Computed values

| crystal | system | functional | remark | result |
|---|---|---|---|---|
| C_O in a stack of (010)-oriented m-HfO2 between (001)-oriented TiN electrodes with an O excess of 3.7 nm⁻² | d = 2.2 Å from the electrode's outermost plane, interface 1, 2 Hf + 1 Ti coordination, 9.4×10¹³ cm^-2 | HSE | one site in one model; not checked against measurements | formation energy E_form at the metal electrode's Fermi level (chemical potentials from graphite and the O2 molecule) 6.45 eV |
| single missing O atom in a stack of monoclinic ZrO2(010) between two TiN(001) electrodes with 5.5 further O atoms per nm² | in monoclinic ZrO2, 9.4 Å from the outermost electrode layer at interface 2, site with 3 Zr nearest neighbours, areal density 9.2×10¹³ cm⁻² | HSE | one site in one model; a lone defect's would differ; not checked against measurements | E_f at the electrode's EF (O2 molecule reference) 5.85 eV; E_scav of this O onto an interior N site of the electrode, that N pushed towards or into the interface (negative = favourable) 4.93 eV; energy change on transferring O from this site to a pre-existing N vacancy in the gate metal (negative if favorable) 1.40 eV; energy cost of taking O from this site to the nearer interface (negative = energy gain) 4.25 eV |
| N_O in the W(110)/a-HfO2/W(110) stack | d = 1.1 Å from the electrode's outermost plane, interface 1, 1 Hf + 3 W coordination, 8.8×10¹³ cm^-2 | r²SCAN | one site in one model; not checked against measurements | formation energy at the Fermi energy of the electrode, using N2 and O2 molecules as chemical potential references 1.81 eV |
| C substituting for O in a stack of amorphous Al2O3 sandwiched between Mo(110) electrodes, with 6.2 nm⁻² of excess O | d = 0.9 Å from the electrode's outermost plane, interface 1, 1 Al + 3 Mo coordination, 8.9×10¹³ cm^-2 | r²SCAN | one site in one model; the defect moves or rebonds away from this site; includes another atom's leaving its site; includes a wider rearrangement of the stack; not checked against measurements | formation energy E_form at the metal electrode's Fermi level (chemical potentials from graphite and the O2 molecule) 3.15 eV |
| interstitial O in a stack of orthorhombic Hf0.5Zr0.5O2 between W(001) electrodes with 6.0 more O per nm² | in the electrode, 3.0 Å from interface 1, 7.5×10¹³ cm⁻² | HSE | one site in one model; includes a wider rearrangement of the stack; not checked against measurements | E_f at the electrode's EF (O2 molecule reference) 0.29 eV |
| interstitial O in a stack of monoclinic HfO2(010) between Mo(110) electrodes with 5.6 more O per nm² | at interface 1, 1.3 Å away from the last atomic plane of the electrode, 9.4×10¹³ cm⁻² | r²SCAN | one site in one model; not checked against measurements | E_f at the electrode's EF (O2 molecule reference) -3.90 eV |
| O on N's site in a stack of amorphous HfO2 and amorphous SiO2 between TiN(001) electrodes with 1.7 more O per nm² | 4.2 Å inside the electrode from interface 1 (with the amorphous HfO2), at a site bonded to 6 Ti, 8.6×10¹³ per cm² | GGA-PBEsol | one site in one model; not checked against measurements | formation energy at the Fermi energy of the electrode, using O2 and N2 molecules as chemical potential references -1.56 eV |
| interstitial fluorine in an m-HfO2(001) stack contacted on both sides by Ti3AlC(001) electrodes | sheet concentration of 7.5×10¹³ cm⁻² in monoclinic-phase HfO2, located 7.6 Å from the electrode's outer atomic plane at interface 1 | r²SCAN | one site in one model; the defect moves or rebonds away from this site; only one void was searched; not checked against measurements | E_f at the electrode's EF (F2 molecule reference) -4.36 eV |
| Al-for-Hf substitution in the TaN(001)/a-HfO2/TaN(001) stack | d = 2.4 Å from the electrode's outermost plane, interface 1, 1 N + 6 O coordination, 8.0×10¹³ cm^-2 | GGA-PBEsol | one site in one model; includes another atom's leaving its site; includes a wider rearrangement of the stack; not checked against measurements | E_f at the electrode Fermi level, relative to fcc Al and hcp Hf 1.11 eV |